First-principles data

formula	functional	remark	free energy of adsorption with harmonic vibrational contributions at 200 °C and 10 Pa [eV]	free energy of adsorption with harmonic vibrational contributions at 300 °C and 10 Pa [eV]	free energy of adsorption with harmonic vibrational contributions at 400 °C and 10 Pa [eV]
MoOBr3* on Mo(321)	RPBE//rev-vdW-DF2	the same calculation in rev-vdW-DF2 missed its lab check on binding energies; some starts fell apart, so it may be short-lived	-3.17	-2.87	-2.56
CH3NCO adsorbed on Ru(10-11)	rev-vdW-DF2	this method missed its lab check on binding energies	-0.84	-0.56	-0.29
SiF2(ads) on Si-terminated MoSi2(112), tetragonal phase	rev-vdW-DF2	this method missed its lab check on binding energies	-0.47	-0.21	0.04
CF4* on Rh(211)	rev-vdW-DF2	this method missed its lab check on binding energies	0.87	1.07	1.27
adsorbed N2 on Si-terminated C54-TiSi2(111)	r²SCAN+rVV10//rev-vdW-DF2	the same calculation in rev-vdW-DF2 missed its lab check on binding energies	0.77	0.99	1.21